Task: estimate the CCSD(T)//ωB97X-D3(BJ) result for the gas-phase dissociative ionization e⁻ + GaMe2(OiPr) → GaMe2 + OiPr⁺ (rearranged) + 2 e⁻ (remark: not checked against measurements).
Answer: thermochemical threshold E_th(0 K) 9.98 eV

Q: What does B2GP-PLYP-D3(BJ)//ωB97X-D3(BJ) give for the gas-phase dissociative ionization e⁻ + MoCl5 → MoCl4⁺ + Cl + 2 e⁻ (remark: not checked against measurements)?
A: The thermochemical threshold E_th(0 K) is 10.62 eV.

Task: estimate the ωB97M-V//ωB97X-D3(BJ) result for the gas-phase ion-pair formation e⁻ + TiCpBr → TiCp⁺ + Br⁻ + e⁻ (remark: not checked against measurements).
Answer: thermochemical threshold E_th(0 K) 7.03 eV

Q: What does B2GP-PLYP-D3(BJ)//ωB97X-D3(BJ) give for the gas-phase ion-pair formation e⁻ + ZnMe(nPr) → ZnMe⁻ + nPr⁺ (rearranged) + e⁻ (remark: not checked against measurements)?
A: The thermochemical threshold E_th(0 K) is 9.28 eV.